DFT results

Crystal & Symmetry & Theory & Result \\
\hline
LuV2O6 & P-1 & r²SCAN+U & mean atoms-in-molecules (AIM) basin volume for Lu 11.8 Å3; mean atoms-in-molecules (AIM) basin volume for V 6.8 Å3; mean atoms-in-molecules (AIM) basin volume for O 13.3 Å3 \\
Y8PtGe3Te4 & R-3m & r²SCAN+rVV10 & mean atoms-in-molecules (AIM) basin volume for Y 16.4 Å3; mean atoms-in-molecules (AIM) basin volume for Pt 35.8 Å3; mean atoms-in-molecules (AIM) basin volume for Ge 35.4 Å3; mean atoms-in-molecules (AIM) basin volume for Te 40.4 Å3 \\
Si2H6S & Pbcn & r²SCAN+rVV10 & mean atoms-in-molecules (AIM) basin volume for Si 6.3 Å3; mean atoms-in-molecules (AIM) basin volume for H 12.7 Å3; mean atoms-in-molecules (AIM) basin volume for S 32.9 Å3 \\
CaZnOS & Pca2_1 & r2SCAN & mean atoms-in-molecules (AIM) basin volume for Ca 13.0 Å3; mean atoms-in-molecules (AIM) basin volume for Zn 11.6 Å3; mean atoms-in-molecules (AIM) basin volume for O 14.7 Å3; mean atoms-in-molecules (AIM) basin volume for S 31.4 Å3 \\
C8H12N2O6 & P2_1/c & r²SCAN+rVV10 & mean atoms-in-molecules (AIM) basin volume for C 7.1 Å3; mean atoms-in-molecules (AIM) basin volume for H 5.5 Å3; mean atoms-in-molecules (AIM) basin volume for O 16.9 Å3; mean atoms-in-molecules (AIM) basin volume for N 13.2 Å3 \\
RbB3O5 & P2_12_12_1 & r2SCAN & mean atoms-in-molecules (AIM) basin volume for Rb 26.8 Å3; mean atoms-in-molecules (AIM) basin volume for B 1.4 Å3; mean atoms-in-molecules (AIM) basin volume for O 16.2 Å3 \\
SrAl3Ge3 & R-3 & r2SCAN & mean atoms-in-molecules (AIM) basin volume for Sr 20.5 Å3; mean atoms-in-molecules (AIM) basin volume for Al 9.8 Å3; mean atoms-in-molecules (AIM) basin volume for Ge 40.0 Å3 \\
C15H10Br2N2O2 & P-1 & r²SCAN+rVV10 & mean atoms-in-molecules (AIM) basin volume for C 8.9 Å3; mean atoms-in-molecules (AIM) basin volume for H 6.8 Å3; mean atoms-in-molecules (AIM) basin volume for O 13.9 Å3; mean atoms-in-molecules (AIM) basin volume for N 15.6 Å3; mean atoms-in-molecules (AIM) basin volume for Br 37.2 Å3 \\